Computed values

* polar orthorhombic HfO₂ (space group Pca2₁), clamped to the polar phase's (001) plane at +3% biaxial strain, in its own lowest orientation: LDA (remark: not checked against measurements) min(a_pc, b_pc, c_pc) 4.877 Å, intermediate pseudocubic lattice constant 5.127 Å, longest cell edge in the pseudocubic setting 5.338 Å
* C-doped antipolar orthorhombic Pbca ZrO₂ with 12.5% of the cation sites occupied by C, stress-free, one quasi-random Zr28C4O64 cell: r2SCAN+rVV10 (remark: not checked against measurements) min(a_pc, b_pc, c_pc) 5.026 Å, intermediate pseudocubic lattice constant 5.124 Å, longest cell edge in the pseudocubic setting 5.288 Å
* Ga-doped monoclinic Hf₀.₅Zr₀.₅O₂ (P21/c) with Ga on 6.25% of cation sites and charge-compensating vacancies on 1.56% of O sites, clamped to the polar phase's (001) plane at +3% biaxial strain, in its own lowest orientation, one quasi-random Hf15Zr15Ga2O63 cell: r2SCAN (remark: not checked against measurements) min(a_pc, b_pc, c_pc) 5.102 Å, intermediate pseudocubic lattice constant 5.189 Å, longest cell edge in the pseudocubic setting 5.422 Å
* strontium-doped Hf₀.₅Zr₀.₅O₂, antipolar orthorhombic phase (Pbca), 9.38% of cation sites doped, 4.69% of oxygen sites vacant as compensation, stress-free, one quasi-random Zr15Hf14Sr3O61 cell: r2SCAN (remark: not checked against measurements) min(a_pc, b_pc, c_pc) 5.064 Å, intermediate pseudocubic lattice constant 5.169 Å, longest cell edge in the pseudocubic setting 5.289 Å
* tetragonal (P42/nmc) ZrO2 with La on 12.5% of the cation sites and compensating vacancies on 3.12% of the O sites, with the dopants clustered on neighbouring sites, stress-free, Zr28La4O62 cell: r2SCAN (remark: not checked against measurements; the tetragonal cell is distorted, and is tetragonal only on average) min(a_pc, b_pc, c_pc) 5.176 Å, intermediate pseudocubic lattice constant 5.187 Å, longest cell edge in the pseudocubic setting 5.265 Å
* lutetium- and niobium-codoped HfO₂, space group Pbcn (No. 60), cation-site fractions 6.25% Lu and 6.25% Nb, stress-free, one quasi-random Hf28Lu2Nb2O64 cell: PBEsol (remark: not checked against measurements) min(a_pc, b_pc, c_pc) 4.910 Å, intermediate pseudocubic lattice constant 5.201 Å, longest cell edge in the pseudocubic setting 5.722 Å
* Ga-doped monoclinic ZrO₂ (P21/c) with Ga on 6.25% of cation sites and charge-compensating vacancies on 1.56% of O sites, clamped to the polar phase's (111) plane at +2% biaxial strain, in its own lowest orientation, one quasi-random Zr30Ga2O63 cell: r2SCAN+rVV10 (remark: not checked against measurements) min(a_pc, b_pc, c_pc) 4.973 Å, intermediate pseudocubic lattice constant 5.137 Å, longest cell edge in the pseudocubic setting 5.305 Å
* non-polar orthorhombic (Pbcn) Hf0.5Zr0.5O2 with Ce on 6.25% of the cation sites, stress-free, one quasi-random Hf15Zr15Ce2O64 cell: r2SCAN min(a_pc, b_pc, c_pc) 4.986 Å, intermediate pseudocubic lattice constant 5.242 Å, longest cell edge in the pseudocubic setting 5.727 Å
* Sr-doped monoclinic ZrO₂ (P21/c) with Sr on 3.12% of cation sites and charge-compensating vacancies on 1.56% of O sites, clamped to the polar phase's (001) plane at +1% biaxial strain, in its own lowest orientation, one quasi-random Zr31SrO63 cell: r2SCAN+rVV10 (remark: not checked against measurements) min(a_pc, b_pc, c_pc) 5.117 Å, intermediate pseudocubic lattice constant 5.253 Å, longest cell edge in the pseudocubic setting 5.334 Å
* yttrium-doped ZrO₂, antipolar orthorhombic phase (Pbca), 6.25% of cation sites doped, 1.56% of oxygen sites vacant as compensation, clamped to the polar phase's (001) plane at +1% biaxial strain, in its own lowest orientation, one quasi-random Zr30Y2O63 cell: r2SCAN+rVV10 (remark: not checked against measurements) min(a_pc, b_pc, c_pc) 5.015 Å, intermediate pseudocubic lattice constant 5.127 Å, longest cell edge in the pseudocubic setting 5.333 Å
* Hf₀.₅Zr₀.₅O₂, tetragonal, S.G. P42/nmc, cation sites 12.5% Lu and 12.5% Nb, stress-free, one quasi-random Hf12Zr12Lu4Nb4O64 cell: r2SCAN (remark: not checked against measurements) min(a_pc, b_pc, c_pc) 5.091 Å, intermediate pseudocubic lattice constant 5.104 Å, longest cell edge in the pseudocubic setting 5.207 Å
* tetragonal (P42/nmc) HfO2 with Ce on 6.25% of the cation sites, clamped to the polar phase's (001) plane at 0% biaxial strain, in its own lowest orientation, one quasi-random Hf30Ce2O64 cell: LDA (remark: not checked against measurements) min(a_pc, b_pc, c_pc) 5.006 Å, intermediate pseudocubic lattice constant 5.021 Å, longest cell edge in the pseudocubic setting 5.200 Å